{"compound": "single W adatom on 3% biaxially tensile-strained Au(111)", "method": "r2SCAN+rVV10", "nearest-neighbor Au distance at the saddle point of the minimum-barrier hop [Å]": 2.55, "height above the topmost atom of the clean surface at the saddle point of the lowest-barrier hop [Å]": 1.68, "Bader charge at the transition state for the most favourable hop [e]": 0.75, "magnitude of the adatom's Hirshfeld spin moment at the transition state of the lowest-barrier hop [Bohr magnetons]": 3.32}
{"compound": "non-crystalline In-Zn oxide of metal composition In:Zn = 1:2", "system": "O atom (bonded to 4 Zn; 3.10 Å from the defect) at interstitial H (charge -1; as a hydroxyl; nearest metals Zn at 2.3 Å, In at 2.4 Å, Zn at 2.5 Å, Zn at 2.6 Å and In at 3.1 Å)", "method": "r2SCAN", "remark": "not checked against measurements; a learned potential made the glass; it may ionize in a larger cell; metals trap two of the electrons, and in HSE06 such forms are almost never as stable as charge +1; includes a lasting rearrangement of the glass; without the cell's charged background, about 0.2 eV higher per unit of positive charge; with the core hole its sign may differ", "initial-state O 1s core-level binding energy shift relative to the O average in the defect-free film [eV]": 0.15, "O 1s binding energy shift in the initial-state approximation, relative to the same atom without the defect [eV]": 0.00}
{"compound": "Zr", "space_group": "No. 194", "system": "solute In atoms", "method": "PBEsol on r2SCAN geometries", "remark": "the same calculation in r2SCAN missed its lab check on differences between solutes", "equilibrium activation enthalpy of vacancy-assisted diffusion, with its most stable site as the zero of energy [eV]": 2.94}
{"compound": "amorphous 1:3:6 indium-gallium-zinc oxide", "system": "O atom (bonded to 4 Zn at 1.93 to 2.06 Å), pristine, quenched model 8", "method": "LAK on r2SCAN geometries", "remark": "such values missed their lab check; a learned potential made the glass", "¹⁷O quadrupole coupling constant (C_Q) [MHz]": 1.82}
{"compound": "aqueous cleavage of the Sn-O bond of Sn(OH)3-OIn(OH)2(H2O) (a cluster model of an oxide of In, Ga, Zn or Sn, such as IGZO or ITO) by H3PO4", "system": "3 additional explicit waters, etchant concentration 1 mol L⁻¹, via initial coordination of the entering ligand to the metal, not the lowest route located", "method": "PBE0-D3(BJ)/SMD//B3LYP-D4", "remark": "this method missed its lab check; the metal has fewer neighbors than in many solids, so may react far more easily than its film; the metal may hold too few waters; ωB97M-V's barriers on metals are below measured ones; forms with a further bridge, which can be much lower, were left out", "overall free-energy barrier ΔG‡ (25 °C, largest climb from the reactants or any earlier minimum) [kJ/mol]": 60.4}
{"compound": "wurtzite GaN", "space_group": "No. 186", "system": "Hg_Ga center, charge 0, spin 1/2, about Cs symmetry, nucleus: Hg with 4 N at 2.17 to 2.32 Å, part of the defect, 2.32 Å from the atom with the most spin", "method": "HSE06", "net spin within the atom's Voronoi cell [electrons]": 0.077, "s-orbital spin population in the atom's PAW sphere [electrons]": -0.018, "l = 1 component of the spin population in the atom's PAW sphere [electrons]": 0.025, "d-projected spin magnetization within the atom's PAW sphere [electrons]": 0.067}
{"compound": "HfZrO4", "space_group": "No. 7", "system": "Al_Hf center, μ_tot(q = 0) = 1 μB, μ_tot(q = -1) = 0 μB", "method": "HISS", "remark": "the same atoms are lower as another defect; this method missed its lab check", "charge-state transition level (0/-) referenced to the VBM [eV]": 1.62, "charge-state transition level (0/-) under the CBM [eV]": 4.88}
{"compound": "subsurface O_i in Ti(0001)", "system": "1.9 O atoms/nm², lowest-energy site within 2.15 Å below the surface", "method": "rev-vdW-DF2", "remark": "magnetic, but relaxed without spin", "maximum host-atom displacement [Å]": 0.15, "elastic energy of the host crystal [eV]": 0.14}